Simulation summary

* tetragonal Ag2Cu5 (I4/mmm, #139): DFT (PBEsol) density of states within about 0.2 eV of the Fermi energy 0.296 states/eV per atom
* rhombohedral Ba2MgAu (R3m, #160): vdW-DF-C09 density of states within about 0.2 eV of the Fermi energy 0.721 states/eV per atom, mean carrier speed at the Fermi energy 4.349 10⁵ m/s
* RuCo3 (P-3m1), (10-10) surface, 8.9 Å film: DFT (PBEsol) density of states within about 0.2 eV of the Fermi energy 1.024 states/eV per atom, spin polarization near the Fermi level -34.51 %, largest local magnetic moment (spin contribution) 1.851 μB
* EuCuGa3 (I4mm), (100) surface, 4.2 Å film: hybrid DFT (HSE06) (remark: not the ground state; doubtful) density of states within about 0.2 eV of the Fermi energy 0.551 states/eV per atom
* rhombohedral TiMoC (R3m, #160): DFT (PBEsol) density of states within about 0.2 eV of the Fermi energy 0.744 states/eV per atom, mean carrier speed at the Fermi energy 2.606 10⁵ m/s
* monoclinic NbPt2Pd6 (C2/m, #12), (001)-oriented surface, 5.9-Å-thick slab: SCAN+rVV10 density of states within about 0.2 eV of the Fermi energy 0.910 states/eV per atom
* orthorhombic Y3Pt2PdIn2Sn (Amm2, #38), (010)-oriented surface, 19.9-Å-thick slab: optB88-vdW (remark: doubtful) density of states within about 0.2 eV of the Fermi energy 0.559 states/eV per atom
* tetragonal V4Fe5Al (P4/mmm, #123), (110)-oriented surface, 6.0-Å-thick slab: DFT (r2SCAN) (remark: doubtful) density of states within about 0.2 eV of the Fermi energy 0.809 states/eV per atom, spin polarization near the Fermi level -24.34 %, largest local magnetic moment (spin contribution) 2.661 μB
* monoclinic Ca3Zn2As4 (C2/m, #12): DFT (r2SCAN) density of states within about 0.2 eV of the Fermi energy 0.100 states/eV per atom
* hexagonal Mg3Y3Au2Cu (P-62m, #189), (10-10)-oriented surface, 13.0-Å-thick slab: DFT (PBEsol) density of states within about 0.2 eV of the Fermi energy 0.825 states/eV per atom
* orthorhombic Fe3PtPd2 (Pmmm, #47), (110)-oriented surface, 8.7-Å-thick slab: DFT (PBEsol) density of states within about 0.2 eV of the Fermi energy 0.888 states/eV per atom, spin polarization near the Fermi level -66.46 %, largest local magnetic moment (spin contribution) 3.117 μB
* CaLa2Pd, thin (100)-oriented layer, around 11 Å in thickness, indices relative to the ordered structure's axes: DFT (r2SCAN) density of states within about 0.2 eV of the Fermi energy 1.108 states/eV per atom
* orthorhombic NiSnSb (Pmn21, #31), (110)-oriented surface, 8.7-Å-thick slab: r²SCAN+rVV10 density of states within about 0.2 eV of the Fermi energy 0.427 states/eV per atom
* tetragonal MgPt5Pd2 (I4/mmm, #139), (100)-oriented surface, 9.7-Å-thick slab: r²SCAN+SOC density of states within about 0.2 eV of the Fermi energy 1.071 states/eV per atom
* BaMg, (101) film, about 12 Å thick, with Ca for the outermost Ba: v2-sregTM density of states within about 0.2 eV of the Fermi energy 0.964 states/eV per atom
* tetragonal NbNiSi2 (P4/nmm, #129), (100)-oriented surface, 7.1-Å-thick slab: DFT (PBEsol) density of states within about 0.2 eV of the Fermi energy 0.767 states/eV per atom, largest local magnetic moment (spin contribution) 0.000 μB
* trigonal niobium hemicarbide (Nb2C) (P-3m1, #164), (11-20)-oriented surface, 6.2-Å-thick slab: DFT (PBEsol) density of states within about 0.2 eV of the Fermi energy 0.870 states/eV per atom
* orthorhombic CaPtGe (Imm2, #44), (100)-oriented surface, 6.5-Å-thick slab: DFT (r2SCAN) density of states within about 0.2 eV of the Fermi energy 0.424 states/eV per atom
* kotulskite (PdTe) (P63/mmc), (10-10) surface, 3.6 Å film: SCAN+rVV10 density of states within about 0.2 eV of the Fermi energy 0.585 states/eV per atom
* tetragonal SrIrSi (P4/nmm, #129), (100)-oriented surface, 12.2-Å-thick slab: HSEsol density of states within about 0.2 eV of the Fermi energy 0.542 states/eV per atom
* trigonal HfNbSnS6 (P312, #149), free-standing 2D crystal, 1L: HSE06+D3(BJ) density of states within about 0.2 eV of the Fermi energy 0.145 states/eV per atom
* Zr2Nb, (100) film, about 8 Å thick, with Ta for the outermost Nb: DFT (LDA) density of states within about 0.2 eV of the Fermi energy 1.490 states/eV per atom
* tetragonal Ti3Rh2Pd (P4/mmm, #123): DFT (PBEsol) density of states within about 0.2 eV of the Fermi energy 1.328 states/eV per atom
* tetragonal YNiSiN (P4/nmm, #129), (100)-oriented surface, 3.6-Å-thick slab: mBEEF density of states within about 0.2 eV of the Fermi energy 0.260 states/eV per atom